DFT results

Within r2SCAN+rVV10+SOC, orthorhombic YSc2Ga2N5 [Imm2, #44] is found to have a theoretical E_g of 1.23 eV.
Within MS2, hexagonal AgIn [P-6m2, #187] is found to have a theoretical E_g of 0.00 eV.
trigonal ordered In0.5Sc0.5N [P3m1, #156] (under 3 GPa) was studied in GW (G0W0 from PBE), where its theoretical E_g equals 2.22 eV.
InGaSb2 [P3m1] (+3.6% shear strain between [1-100] and [0001]) was studied in DFT (LDA), where its theoretical E_g equals 0.00 eV. When unstrained Ga0.5In0.5Sb (alloy, F-43m) is measured, the band gap is 0.34 eV.
AlVC2 [R3m] was studied in DFT-PBE, where its theoretical E_g equals 0.84 eV.
NaBeSb [P63/mmc] (-1.6% biaxial strain in the (0001) plane) was studied in GW (G0W0 from PBE), where its theoretical E_g equals 1.34 eV.
Within DFT-PBE, In6P5As [Cm] is found to have a theoretical E_g of 0.49 eV.
monoclinic GeSi2 [Cm, #8] was studied in DFT (LDA), where its theoretical E_g equals 0.42 eV.
trigonal Ni2AgInBi [P3m1, #156] was studied in DFT-PBEsol, where its theoretical E_g equals 0.00 eV.
Within DFT-PBE, monoclinic Ti2VMoN4 [Cm, #8] ((010)-plane biaxial strain: +3.6%, cell clamped out of plane) is found to have a theoretical E_g of 0.00 eV.
Within revTPSS, rhombohedral Rb6OBr4 [R-3c, #167] is found to have a theoretical E_g of 1.96 eV.
Within DFT-PBE, cubic AlN [F-43m, #216] is found to have a theoretical E_g of 3.31 eV. Measurements on it find a band gap of 5.4 eV (zincblende, 0 K).